Computed values

At the r²SCAN, of the electrons alone, at long wavelengths level, cubic CsPbBr3 in No. 221 shows a birefringence of 0.000 and a refractive index n of 2.069.
According to r²SCAN, of the electrons alone, at long wavelengths, Ca2CdAs2 in No. 36 has a birefringence of 0.093 and a refractive index n of 3.040.
According to r²SCAN, of the electrons alone, at long wavelengths, BaAgSb in No. 194 has a birefringence of 0.814 and a refractive index n of 3.534.
At the r²SCAN, of the electrons alone, at long wavelengths level, ordered SbSeI0.5Cl0.5 in No. 31 shows a birefringence of 0.725 and a refractive index n of 2.907.
At the r²SCAN, of the electrons alone, at long wavelengths level, MgSnGeTe3 in No. 156 shows a birefringence of 0.501 and a refractive index n of 4.860.
According to r²SCAN, of the electrons alone, at long wavelengths, BeP2O6 in No. 96 has a birefringence of 0.007 and a refractive index n of 1.565.
At the r²SCAN, of the electrons alone level, KCuZnS2 in No. 119 shows a birefringence of 0.247 and a refractive index n of 2.246.
At the r²SCAN, of the electrons alone level, Rb2ZnTe2 in Pmmn shows a birefringence of 0.432 and a refractive index n of 2.130.
At the r²SCAN, of the electrons alone level, Mg(SCN)2 in No. 12 shows a birefringence of 0.424 and a refractive index n of 1.785.
According to r²SCAN, of the electrons alone, at long wavelengths, CuBe2AlTe4 in No. 82 has a birefringence of 0.008 and a refractive index n of 2.762.
According to r²SCAN, of the electrons alone, at long wavelengths, LiBiCl4 in No. 2 has a birefringence of 0.133 and a refractive index n of 1.960.
At the HSE06, of the electrons alone, at long wavelengths level, Nb2O5 in No. 55 shows a birefringence of 0.388 and a refractive index n of 2.371. Experiment gives Nb2O5 (B, C2/c) a refractive index of 2.64 (at 632.8 nm).